First-principles data

compound & symmetry & system & functional & remark & result & experimental value \\
\hline
SrAu2O4 & I41/a & Ba substituting for Sr, 1 in 4 & RPBE & - & theoretical maximum gap around the Fermi energy 1.447 eV; theoretical energy of the lowest unoccupied state relative to the highest occupied state 1.447 eV & - \\
A15 Cr3Ge & - & vanadium incorporated on the Cr sublattice, doped with 16.7% vanadium & DFT-PBE & - & density of states N(E) averaged over approximately EF ± 0.4 eV 0.707 states/eV per atom & - \\
potassium sodium telluride KNaTe & Pnma & (001) surface, 18.8-Å-thick slab & DFT-PBE & - & average nearest-neighbour interatomic distance 3.231 Å; film thickness (nucleus to nucleus) 17.39 Å; minimum interatomic distance 3.016 Å & - \\
cadmium zinc telluride CdZnTe2 & I-42d & (110) surface, 11.1-Å-thick slab & hybrid DFT (HSE06) & - & electron affinity χ 3.32 eV & - \\
GaAlNP (11-20) & P3m1 & 8.7-Å-thick slab & DFT (LDA) & doubtful: it includes the strain energy of another functional's geometry & surface formation energy 0.58 J/m2 & - \\
SnSi2Ge3 & P3m1 & - & DFT-PBE & doubtful & density of states N(E) averaged over approximately EF ± 0.2 eV 0.050 states/eV per atom & - \\
Ge3Sn3N8 & Pm & - & DFT (r2SCAN) & - & volume per atom 14.4 Å³ per atom & - \\
CdI2-type iron(II) bromide & P-3m1 & two-dimensional (2D) nanosheet, 1L nanosheet & rVV10 & - & formation energy -0.59 eV/atom & - \\
L21 LuCu2In (110) & - & 4.6-Å-thick slab & DFT-PBE & - & average nearest-neighbour interatomic distance 2.760 Å; film thickness (nucleus to nucleus) 2.542 Å; minimum interatomic distance 2.754 Å & - \\
cesium hexafluorobismuthate & R-3 & - & DFT-PBEsol & - & formation energy -2.25 eV/atom & - \\
Ge2Sb2Se5 & P-3m1 & sheet, 1 layer & rSCAN & - & electron affinity χ 4.60 eV & - \\
β-tin silicon (001) & - & 4.6-Å-thick slab & SCC-DFTB (tight binding) & doubtful & surface formation energy 0.81 J/m2 & Si (Fd-3m): surface energy = 1.24 J/m² \\
Cd6ZnHg3Se2Te8 & C2 & - & Stillinger-Weber (force field) & - & transverse wave speed cT in a polycrystalline solid 1.737 km s⁻¹; θD from elastic constants 182.2 K & - \\
Al3P2As (100) & I-4m2 & 9.9-Å-thick slab & r²SCAN+D3(BJ) & - & electron affinity χ 4.59 eV & - \\
Cd5SSe4 (11-20) & R3m & 8.7-Å-thick slab & RPBE & - & ionization potential 5.74 eV & - \\
GeSi3C3Sn (11-20) & R3m & 8.4-Å-thick slab & DFT-PBEsol & - & average nearest-neighbour interatomic distance 1.951 Å; film thickness (nucleus to nucleus) 8.680 Å; minimum interatomic distance 1.766 Å & - \\
1T-tin diselenide & - & two-dimensional (2D) nanosheet, number of layers: 5 & HSE06@PBE & - & ionization potential 6.24 eV & - \\
antimony telluride & R-3m & two-dimensional (2D) nanosheet, 1L nanosheet & PBE+D3(BJ) & - & electron affinity χ 4.13 eV & - \\
ZnSiCS (11-20) & R3m & 9.9-Å-thick slab & DFT-PBEsol & - & electron affinity χ 4.01 eV & - \\
tantalum disulfide & R-3m & two-dimensional (2D) nanosheet, number of layers: 4 & PBE+D3(BJ) & - & density of states N(E) averaged over approximately EF ± 0.2 eV 0.476 states/eV per atom & - \\
copper manganese arsenide CuMnAs & P4/nmm & (100) surface, 5.3-Å-thick slab & DFT-PBE & not the ground state & density of states N(E) averaged over approximately EF ± 0.2 eV 0.657 states/eV per atom; spin polarisation in the vicinity of the Fermi level -17.19 %; largest on-site spin moment 3.344 μ_B & - \\
Cd3ZnSSe3 (010) & Cm & 10.4-Å-thick slab & WC & - & electron affinity χ 4.15 eV & - \\
LaBN2 & P-1 & neutral B vacancy (site 1 of 3), 24-atom cell & DFT-PBEsol & - & net spin magnetization integrated over the cell 1 μ_B; largest on-site spin moment 0.154 μ_B & - \\
InAlS3 & R3c & (11-20) surface, 9.5 Å film & DFT (LDA) & doubtful: it includes the strain energy of another functional's geometry & surface formation energy 0.72 J/m2 & - \\